Computed values

compound; case; functional; electron affinity χ [eV]
PbSnO2; two-dimensional structure; LDA; 2.49